Computed values

Formula, Case, Method, Remark, Shortest Si-Ti bond distance [Å], Length of the longest silicon–titanium bond [Å], Shortest Si(surface)–C(adsorbate) bond length [Å], Longest surface–adsorbate Si–C bond [Å], r(Si_surf–W_ads) [Å]
bare C54-TiSi2(001), "surface Si atom (bonded to 4 Ti, and to 2 C and W of the adsorbate; 0.2 Å above the adsorbate-free surface's top heavy atom) beside intact adsorbed W(CO)6, coverage 0.64 per nm²", r2SCAN+rVV10, "the thin slab distorts; the surface is metastable, as it has a lower form; at best metastable, as a reacted form is lower", 2.63, 2.88, 1.98, 2.03, 2.67